First-principles data

Compound, Case, Functional, Remark, Closest approach of the projectile to any Ge atom [Å], Greatest recoil energy of any of the slab's Ge atoms [eV]
clean Ge(100)-p(2×2) with buckled dimers, "one impact of a neutral 50 eV Ar atom, incident along the normal, aimed at a point 0.1 Å from the highest Ge atom, on a line that passes 0.10 Å from Ge at the top and 1.87 Å from Ge 1.6 Å below the top, slab at 0 K", r²SCAN molecular dynamics, "one trajectory, not a mean", 1.31, 42.53